formula	system	functional	remark	E_seg relative to a substitutional site in bulk WSi2 (negative if bound) [eV]
Cl substituting for W at the (211) twin boundary in C11b WSi2	substituting on the most open W site, one solute atom per 0.85 nm²	r2SCAN	not checked against measurements	-1.29